First-principles data

InAl$_{3}$As$_{4}$ [P$\bar{4}$3m, #215], P$_{\mathrm{Al}}$ center, an ordered alloy; DD-RSH-CAM; distance from the P atom to its nearest neighbour, As (charge +2): 2.37 Å; displacement of the P atom from the lattice site (charge +2): 0.02 Å; distance from the P atom to its nearest neighbour, As (charge -1): 2.36 Å; displacement of the P atom from the lattice site (charge -1): 1.21 Å; distance from the P atom to its nearest neighbour, As (charge -2): 2.35 Å; displacement of the P atom from the lattice site (charge -2): 1.06 Å